DFT results

| formula | symmetry | theory | result |
|---|---|---|---|
| CaLa2YBi4 | P2/m | r²SCAN+rVV10 | states at Fermi level with spin-orbit coupling 0.41 per eV per atom |
| tetragonal TaTiY2Si2 | P-4m2, tetragonal | DFT-r2SCAN | states at Fermi level with spin-orbit coupling 0.56 per eV per atom; cohesive energy with spin-orbit coupling 5.63 eV/atom |
| tetragonal Zn3Pt4Ta | P4/mmm, tetragonal | DFT-r2SCAN | states at Fermi level with spin-orbit coupling 0.30 per eV per atom; cohesive energy with spin-orbit coupling 4.69 eV/atom |
| monoclinic CeSbOSe2 | P21/m, monoclinic | DFT-r2SCAN | states at Fermi level with spin-orbit coupling 0.62 per eV per atom |
| monoclinic Sn5Ag6 | C2/c, monoclinic | DFT-r2SCAN | states at Fermi level with spin-orbit coupling 0.36 per eV per atom |
| TaVPdAu | P4mm | DFT-r2SCAN | states at Fermi level with spin-orbit coupling 0.43 per eV per atom |
| rhombohedral Pt4La3 | R-3, rhombohedral | DFT-r2SCAN | states at Fermi level with spin-orbit coupling 0.50 per eV per atom; cohesive energy with spin-orbit coupling 5.77 eV/atom |
| orthorhombic La2SbS5 | Pbam, orthorhombic | DFT-r2SCAN | states at Fermi level with spin-orbit coupling 0.19 per eV per atom |
| tetragonal Pt9V2Nb | P4/mmm, tetragonal | DFT-r2SCAN | states at Fermi level with spin-orbit coupling 0.54 per eV per atom; cohesive energy with spin-orbit coupling 5.71 eV/atom |
| orthorhombic CuCaSrTe3 | Cmcm, orthorhombic | r²SCAN+rVV10 | states at Fermi level with spin-orbit coupling 0.51 per eV per atom |
| hexagonal PtNbGe | P-62m, hexagonal | DFT-r2SCAN | states at Fermi level with spin-orbit coupling 0.34 per eV per atom |
| orthorhombic Pd3TaTi2 | Cmmm, orthorhombic | DFT-r2SCAN | states at Fermi level with spin-orbit coupling 0.79 per eV per atom |